Crystal; Space group; Functional; Remark; Energy of mixing from KNbO3 and KTaO3 in the P4mm structure [meV/atom]
tetragonal K2TaNbO6; I4mm, No. 107; HSE06; doubtful: it includes the strain energy of another functional's geometry; 3.227